DFT results

r2SCAN+rVV10 run on Ca2LaInTe4 (P2/m) finished: single-crystal elastic constant C44 = 31.1 GPa, single-crystal elastic constant C55 = 33.0 GPa, single-crystal elastic constant C66 = 20.8 GPa, single-crystal elastic constant C15 = -17.0 GPa, single-crystal elastic constant C25 = 11.7 GPa, single-crystal elastic constant C35 = -0.5 GPa
DFT-r2SCAN run on TaAgAl2 (P4/mmm) finished: absorptive part of the interband relative permittivity at 3 eV = 13, absorptive part of the interband relative permittivity at 5 eV = 12
DFT-r2SCAN run on SrPdCuAs2 (P4/nmm) finished: R(450 nm) = 25 %, R(550 nm) = 45 %, R(633 nm) = 58 %, R(650 nm) = 59 %
DFT-r2SCAN run on La5O4F7 (C2) finished: fluorine 2p occupation number per atom = 5.5, occupied F 2p band centre relative to the VBM = -3.57 eV